Simulation summary

Crystal & Space group & System & Functional & Result \\
\hline
B$_3$KS$_5$ & P1 & uniaxial [010] strain of -2.4% & DFT-PBEsol & volume per atom 20 Å3/atom \\
Hf2Ti2GeSi & P4mm & - & MACE-MPA-0 (machine-learned potential) & formation energy -0.7 eV/atom \\